At the rev-vdW-DF2 level, the reaction MoH2Cp2* → MoH2(Cp)* + (Cp)* on Mo(110) precovered with 1.7 (Cp) per nm² (1.75 nm² of surface per periodic cell) shows a magnitude of the imaginary frequency at the transition state in the rigid-slab approximation of 120 cm^-1.